Calculated properties

1. trigonal NbWS3Te (P3m1, no. 156), V_W^{0} center, 24-atom cell, chemical potentials of the pure elements: DFT (LDA) (remark: doubtful: it includes the strain energy of another functional's geometry) defect formation enthalpy ΔHf 6.2 eV
2. Ge3Si2C (P3m1): rSCAN density of states N(E) averaged over approximately EF ± 0.4 eV 0.076 states/eV per atom
3. orthorhombic HfSnSi2O8 (Cmm2, no. 35), V_O^{0} center (site 4 of 4), 24-atom simulation cell: DFT-PBE mean outward relaxation of the nearest neighbours around the defect -0.070 Å, maximum host-atom displacement Δr_max 0.405 Å
4. YF3 (P-3m1), (10-10) surface, 6.8 Å film: DFT-PBE conduction band minimum below the vacuum level 1.5 eV